GGA-PBEsol gives ZnHgSSe in R3m, no. 160 a formation energy per atom of -0.41 eV per atom.
RPBE gives La3Si2N3O4 in Immm, no. 71 a formation energy per atom of -2.08 eV per atom.
MACE-MPA-0 (machine-learned potential) predicts that InScYN3 in P3m1, no. 156 has a formation energy per atom of -1.10 eV per atom.
PW91 predicts that HfTiSi4 in F222, no. 22 has a formation energy per atom of -0.49 eV per atom.
PET-OMAD-S (machine-learned potential) predicts that NbTaAsSb in Imm2, no. 44 has a formation energy per atom of -0.38 eV per atom.
GGA-PBE gives NbHfO4 in P2_1/c, no. 14 a formation energy per atom of -2.98 eV per atom.
rev-vdW-DF2 gives Sn2HfS3Se3 in P3m1, no. 156 a formation energy per atom of -0.76 eV per atom.
TPSS predicts that W2SiGe in Pmmm (remark: doubtful: it includes the strain energy of another functional's geometry) has a formation energy per atom of 0.30 eV per atom.
GGA-PBE gives Pb2TeS in Ima2, no. 46 (remark: doubtful: it includes the strain energy of another functional's geometry) a formation energy per atom of -0.29 eV per atom.
MACE-MPA-0+D3(BJ) (machine-learned potential) gives AlGaIn2N4 in P3m1, no. 156 (P3m1-ordered, unlike-pair fraction 10%) a formation energy per atom of -0.48 eV per atom.
Experimentally, CrN (Fm-3m) has a formation enthalpy of -125 kJ/mol (298 K). GGA-PBEsol gives chromium nitride in P6_3mc, no. 186 a formation energy per atom of -0.75 eV per atom.
MACE-MPA-0 (machine-learned potential) gives InSn in P63/mmc (remark: doubtful: it relaxed to a cell whose proportions differ from the given one's by over 8%) a formation energy per atom of 0.10 eV per atom.
LAK predicts that Zr5C2N3 in C2/m, no. 12 (remark: doubtful: it includes the strain energy of another functional's geometry) has a formation energy per atom of -1.54 eV per atom.
PET-OMat-S (machine-learned potential) predicts that LaIr3 in R-3m has a formation energy per atom of -0.54 eV per atom.
GGA-PBEsol gives Sn2Ge5S7 in C2/m a formation energy per atom of -0.33 eV per atom.
r2SCAN+rVV10 predicts that In3ScO6 in P-3m1, no. 164 (remark: doubtful: it includes the strain energy of another functional's geometry) has a formation energy per atom of -2.31 eV per atom.
PET-OMat-S (machine-learned potential) gives PtCo6Mn in P4/mmm, no. 123 a formation energy per atom of 0.02 eV per atom.
GGA-PBE predicts that ReWSe4 in P-6m2, no. 187 (remark: doubtful: it includes the strain energy of another functional's geometry) has a formation energy per atom of -0.27 eV per atom.
GGA-PBEsol gives WTa in Cmmm, no. 65 (remark: doubtful: it includes the strain energy of another functional's geometry) a formation energy per atom of -0.06 eV per atom.
r²SCAN predicts that SnSi2O6 in C2 has a formation energy per atom of -2.52 eV per atom.
PBEsol+D3(BJ) gives BiSb3Se2Te4 in Pm, no. 6 (remark: doubtful: it includes the strain energy of another functional's geometry) a formation energy per atom of -0.16 eV per atom.
LAK gives In4PSb3 in Cm, no. 8 (remark: doubtful: it includes the strain energy of another functional's geometry) a formation energy per atom of -0.31 eV per atom.
GGA-PBE gives orthorhombic NiMnSi a formation energy per atom of -0.48 eV per atom.
GGA-PBE predicts that NbZr2Hf2N5 in Cm, no. 8 (remark: doubtful: it includes the strain energy of another functional's geometry) has a formation energy per atom of -1.58 eV per atom.